First-principles data

According to mBJ, BaHgO$_{2}$ (R$\bar{3}$m, No. 166) has a theoretical difference between the lowest direct gap and the fundamental band gap in mBJ of 0.31 eV.

According to mBJ, zinc-blende ZnS (F-43m) has a theoretical difference between the lowest direct gap and the fundamental band gap in mBJ of 0.00 eV.